With optB88-vdW, we obtain for a neutral zinc vacancy in Zn<sub>3</sub>CuAgLa (space group P-6m2) (pure-element reservoirs, 36-atom supercell) (remark: doubtful: it includes the strain energy of another functional's geometry) a defect formation enthalpy ΔH<sub>f</sub> of 1.01 eV.

Calculations on the (100) facet of TiCs<sub>2</sub>ClBr<sub>5</sub> (space group I4mm) (11.2 Å thick film) with r2SCAN meta-GGA yield an electron affinity χ of 4.93 eV.

With PBEsol+DMFT, we obtain for In<sub>2</sub>Au<sub>2</sub>Ni<sub>3</sub> (space group R-3m) a largest screened d-shell local moment in the paramagnetic phase of 0.102 Bohr magnetons, a maximum short-time (τ = 0) d-shell moment of 0.970 Bohr magnetons and a mass enhancement factor of 1.366.

Calculations on the (101) surface of Mg4FeRh5 (space group P4/mmm) (9.0 Å film) with PBEsol+DMFT yield a largest screened d-shell local moment in the paramagnetic phase of 2.943 Bohr magnetons and a maximum short-time (τ = 0) d-shell moment of 3.083 Bohr magnetons.

With HSE06 hybrid DFT, we obtain for InPdBa (space group C2/m) a DOS near E<sub>F</sub> (about ±0.2 eV) of 0.556 states/eV per atom.

Calculations on the (11-20) facet of SnGe<sub>4</sub>S<sub>2</sub>Se<sub>3</sub> (space group R3m) (7.8 Å thick film) with MACE-MPA-0 (machine-learned potential) yield a surface energy of 0.13 J/m².

Calculations on the (100) surface of Co2NiCu (space group I-4m2) (5.3 Å film) with HSE06 hybrid DFT yield a magnetization M of 1.21 Bohr magnetons per atom.

Calculations on the (11-20) surface of AuGa (space group P63/mmc) (9.6 Å film) with HSEsol yield a workfunction of 4.47 eV.